Simulation summary

Q: What does DFT (PBEsol) give for the band of the twist of NH2 bonded to two Si (one mode per cell) at the reacting site after the step N-MoCl4* + NH3 → N-MoCl3(NH2)* + HCl (earlier: MoCl5 binds at N-H and loses Cl as HCl; one surface proton had also moved) on β-Si3N4(0001) with 6.0 NH2/nm² and 6.0 NH/nm² (1.5 nm² cell) (remark: not checked against measurements; the product may have lower forms)?
A: The infrared band strength per cell for out-of-plane polarisation is 2.0 km/mol.

Task: estimate the rev-vdW-DF2 result for the band of the antisymmetric Si-O stretch of O bonded to two Si (one mode per cell) at the reacting site after the step O-H* + Si(nPr)Cl3 → O-Si(nPr)Cl2* + HCl on a-SiO2 terminated by OH at an areal density of 4.1 nm⁻² (1.5 nm² cell) (remark: not checked against measurements; one small patch, and a learned potential made the glass; the product may have lower forms).
Answer: infrared band strength per cell for out-of-plane polarisation 210 km/mol

Q: What does r²SCAN+rVV10 give for the band of the antisymmetric Si-H stretch of SiH3 bonded to Si (one mode per cell) at the reacting site after the step Si2H6(g) → Si2H5* + H* (at an adatom and the nearest rest atom (bare Si and bare Si)) on clean Si(111)-2×2 with adatoms (1.5 nm² cell) (remark: not checked against measurements; this method's intensities are noisy on Si and Ge, and weak ones by twofold or more; the product may have lower forms)?
A: The infrared band strength per cell for out-of-plane polarisation is 45 km/mol.

Q: What does rev-vdW-DF2 give for the band of the O-H stretch of hydrogen-bonded OH bonded to two Al (the 2nd highest in wavenumber of 4 such; 3 modes per cell) at the reacting site before the step O-H* + O-MoF5* → (O)2MoF4* + HF (earlier: MoF6 binds at O-H and loses F as HF) on (0001)-oriented α-Al2O3 with a hydroxylated surface (15.3 bridging OH sites/nm²) (1.4 nm² cell) (remark: not checked against measurements)?
A: The infrared band strength per cell for out-of-plane polarisation is 80 km/mol.

Q: What does rev-vdW-DF2 give for the band of the O-H stretch of OH bonded to Zn (4 modes per cell) on hydroxylated (10-10) surface of wurtzite ZnO (3.0 terminal OH/nm², 3.0 bridging OH/nm², 3.0 H2O/nm²) (1.3 nm² cell) (remark: not checked against measurements)?
A: The infrared band strength per cell for out-of-plane polarisation is 42 km/mol.

Q: What does DFT (PBEsol) give for the band of the antisymmetric Ge-H stretch of GeH3 bonded to Si (4 modes per cell) at the reacting site after the step Ge2H6(g) → GeH3* + GeH3* (at the two atoms of one dimer (bare Si and bare Si)) on otherwise H-saturated 2×1 Si0.25Ge0.75(001) surface (2.5 nm² cell) (remark: not checked against measurements; the product may have lower forms; rough, from few k-points)?
A: The absolute IR intensity A per cell (E ∥ surface, both directions summed) is 550 km/mol.

Task: estimate the r²SCAN+rVV10 result for the band of the bend of OH bonded to two Hf (mixed with the wag of OH2 bonded to Hf; bend of OH bonded to Hf; the lower in wavenumber of 2 such; 5 modes per cell) on HfO2(-111) (monoclinic, hydroxylated, terminal OH 2.3/nm², bridging OH 2.3/nm², H2O 2.3/nm²) (1.3 nm² cell) (remark: not checked against measurements).
Answer: infrared band strength per cell for out-of-plane polarisation 320 km/mol

Q: What does r²SCAN+rVV10 give for the band of the rock of CH3 bonded to N (mixed with the N-C stretch of CH2 bonded to C and N; the higher in wavenumber of 2 such; 3 modes per cell) at the reacting site after the step Ge-H* + Hf(NEtMe)4 → Ge-Hf(NEtMe)3* + HNEtMe on H-terminated Ge(100)-(2×1) (one H per dimer atom) (1.3 nm² cell) (remark: not checked against measurements; this method's intensities are noisy on Si and Ge, and weak ones by twofold or more; the product may have lower forms)?
A: The infrared band strength per cell for out-of-plane polarisation is 17 km/mol.

Q: What does rev-vdW-DF2 give for the band of the rock of NH3 bonded to Ga (mixed with the rock of NH2 bonded to Ga; wag of NH2 bonded to Ga; the lower in wavenumber of 2 such; 5 modes per cell) on GaN(0001), with NH2 on three in four of the top Ga atoms and NH3 on the rest (1.0 nm² cell) (remark: not checked against measurements; the slab has an unscreened polarization field)?
A: The infrared band strength per cell for out-of-plane polarisation is 9.7 km/mol.

Task: estimate the DFT (PBEsol) result for the band of the bend of NH bonded to three Al (the higher in wavenumber of 2 such; one mode per cell) at the reacting site after the step N-H* + MoO2Cl2 → N-MoO2Cl* + HCl on AlN(10-10) with NH2 and H coadsorbed one per site on all first-layer Al and N atoms respectively (0.9 nm² cell) (remark: not checked against measurements; the product may have lower forms).
Answer: infrared band strength per cell for out-of-plane polarisation 0.2 km/mol

Task: estimate the rev-vdW-DF2 result for the band of the symmetric Mo-N stretch of NH2 bonded to two Mo (mixed with the skeletal bend at Mo bonded to 10 Mo and N; one mode per cell) at the reacting site after the step NH3 → NH2* + H* (NH3 dissociates at a bond to H) on bare Mo(110) (1.1 nm² cell) (remark: not checked against measurements; the product may have lower forms).
Answer: infrared band strength per cell for out-of-plane polarisation 0.6 km/mol

Task: estimate the DFT (PBEsol) result for the band of the C-C stretch of CH bonded to two C (mixed with the bend of CH bonded to two C; the highest in wavenumber of 3 such; 2 modes per cell) at the reacting site after the step aniline → NHPh* + H* (aniline dissociates at a bond to H) on bare Cu(111) surface (0.9 nm² cell) (remark: not checked against measurements; the product may have lower forms).
Answer: infrared band strength per cell for out-of-plane polarisation 1.8 km/mol